Computed values

With TASK, we obtain for a (100)-oriented surface of tetragonal B3N2P (I-4m2) (thickness t = 5.5 Å) an electron affinity χ of 3.62 eV.
With PBEsol, we obtain for orthorhombic Ti5Re2Mo (Pmm2) an aggregate compressional wave velocity VP of 5.368 km s⁻¹, a vt (polycrystal) of 2.771 km s⁻¹ and a θD from the mean sound velocity of 370.4 K.
Calculations on a nanosheet of monoclinic ordered Sb2S0.5Te2.5 (Cm) (thickness of 2 layers) with rVV10 (remark: doubtful) yield an electron affinity χ of 4.52 eV.
With SOGGA, we obtain for a (100)-oriented surface of tetragonal Ti2Pd2In (P4/mbm) (thickness t = 7.4 Å) a computed bandgap of 0.00 eV.
With PBEsol, we obtain for monoclinic Ni3AgSn3 (Cm) a bulk modulus B0 of 116 GPa.
Calculations on a neutral vacant platinum site (11-fold site) in tetragonal Pt5AlSn (P4/mmm) (supercell of 28 atoms) with HSE12s yield a DOS near EF (about ±0.4 eV) of 0.326 states/eV per atom.
Calculations on orthorhombic Zr3Pt2PdAlIn2 (Amm2) with r2SCAN yield a ρ_calc of 10.02 g cm⁻³, an average nearest-neighbour interatomic distance of 2.687 Å, a lattice parameter a of 3.628 Å, a cell length b of 12.86 Å, a cell parameter along the c axis of 7.301 Å and a Pt–neighbour distance averaged over the 9 closest atoms of 2.841 Å.
With PBEsol, we obtain for CaIrRu (Imma) a bulk modulus B0 of 170 GPa.
Calculations on an iridium substitutional on rhodium in orthorhombic Fe4RhNi3 (Pmma) (1 out of 4) with r2SCAN yield a DOS near EF (about ±0.4 eV) of 0.772 states/eV per atom, a spin polarisation of the electronic states near the Fermi level of -60.37 %, a total spin moment ms of the cell of 58.84 Bohr magnetons and a largest atomic spin magnetic moment of 3.123 Bohr magnetons.
Calculations on the (110) surface of ZnGa4Al5 (P2/m) (8.1 Å film) with HSE06 yield an electron work function of 4.30 eV.
With HSE06, we obtain for the (010) surface of RhAsTe (Pca21) (12.3 Å film) a computed bandgap of 0.78 eV.
Calculations on F substituting for O (next to 1 H and 1 P) in ferroelectric RbH2PO4 (Fdd2) (1 in 16) with WC (remark: doubtful: it includes the strain energy of another functional's geometry) yield a substitution energy E_sub of 3.02 eV.
With PBEsol, we obtain for a ruthenium substitutional on iridium in tetragonal Mn2IrCo2PtAl2 (P-4m2) (1 out of 4) a lattice parameter a of 4.149 Å, a cell parameter along the c axis of 5.858 Å, an average nearest-neighbor distance at the 8-coordinate dopant site of 2.514 Å and a relative change in mean atomic volume of -0.378 %.
With vdW-DF3-opt2, we obtain for a tin substitutional on titanium in a sheet of ordered Zr0.25Ti0.75Se2 (1 out of 9) a computed highest occupied to lowest unoccupied eigenvalue gap of 0.000 eV.
With rev-vdW-DF2, we obtain for a tin substitutional on titanium in tetragonal Ti2C (I41/amd) (1 out of 16) (remark: doubtful: it includes the strain energy of another functional's geometry) a substitution energy E_sub of 2.40 eV.
Calculations on a neutral vacant oxygen site (site 2 of 2) in orthorhombic Sr2CdO3 (Immm) (supercell of 30 atoms) with r2SCAN+D4 yield a computed maximum bandgap in the neighbourhood of the Fermi energy of 1.603 eV and a computed highest occupied to lowest unoccupied eigenvalue gap of 1.603 eV.
With PBEsol, we obtain for a (001)-oriented surface of orthorhombic FeNi2 (Cmcm) (thickness t = 7.0 Å) an electron work function of 4.82 eV.
Calculations on a neutral vacant aluminum site in trigonal FeAlF6 (P-31c) (48-atom cell, chemical potentials of the pure elements) with r2SCAN (remark: doubtful) yield an energy of formation of 15.92 eV.
Calculations on a mercury substitutional on zinc in stannite-type Cu2ZnSnS4 (1 out of 4) with BEEF-vdW (remark: doubtful: it includes the strain energy of another functional's geometry) yield a substitution energy E_sub of 1.67 eV.
Calculations on a (100)-oriented surface of tetragonal Mg2Ru2P (P4/mbm) (thickness t = 9.0 Å) with PBEsol yield a DOS near EF (about ±0.2 eV) of 0.486 states/eV per atom.
Calculations on TiNi3Zn2 (P4/mmm) with WC (remark: doubtful: it includes the strain energy of another functional's geometry) yield a formation energy from the elements of -0.33 eV atom⁻¹.
With LDA, we obtain for a (001)-oriented surface of cubic Co4AgSe8 (F-43m) (thickness t = 14.9 Å) an electron work function of 5.33 eV.
With PBEsol, we obtain for a (10-11)-oriented surface of rhombohedral Ta6NbCo6 (R-3m) (thickness t = 8.4 Å) an average nearest-neighbour interatomic distance of 2.482 Å, a film thickness (nucleus to nucleus) of 7.557 Å and a minimum interatomic distance of 2.339 Å.
Calculations on a (001)-oriented surface of monoclinic IrNi3B2 (C2/m) (thickness t = 12.0 Å) with r2SCAN yield an electron work function of 4.62 eV.
With rVV10, we obtain for a neutral Se vacancy (next to 1 Ga and 2 In) in a sheet of InGa3Se3S (32-atom cell) (remark: doubtful) an electron affinity χ of 4.36 eV.
With LDA, we obtain for TiSi2-type RuAl2 (remark: doubtful: it includes the strain energy of another functional's geometry) a formation energy from the elements of -0.69 eV atom⁻¹.
Calculations on the (0001) surface of ScFe6Ge4 (R-3m) (6.5 Å film) with vdW-DF2 (remark: not the ground state) yield a net magnetization of 1.14 μB/atom.
With PBEsol, we obtain for the (010) surface of YMoN3 (P21/m) (7.3 Å film) an ionization potential (IP) of 4.25 eV.
Calculations on triclinic CoSb2F12 (P-1) with PBEsol+DMFT yield a long-time d-shell moment in the paramagnet (maximum over sites) of 2.930 Bohr magnetons and a largest unscreened (instantaneous) d-shell local moment of 2.943 Bohr magnetons.
With PET-OMat-S (machine-learned potential), we obtain for tetragonal La5NS4 (I4/mmm) (remark: without LO-TO splitting) a highest-frequency Γ mode without LO–TO splitting of 277 cm⁻¹.
Calculations on monoclinic BaSrPt2Al3 (Cm) with LDA (remark: doubtful: it includes the strain energy of another functional's geometry) yield an energy of mixing ΔE_mix (reference states: Sr2Pt2Al3 and Ba2Pt2Al3, both in space group C2/m) of 12.67 meV/atom.
With HSE06, we obtain for a neutral In-on-Al antisite (site 2 of 3) in Ba2AuIn3Al4 (P-4m2) (30-atom cell) a DOS near EF (about ±0.4 eV) of 0.308 states/eV per atom.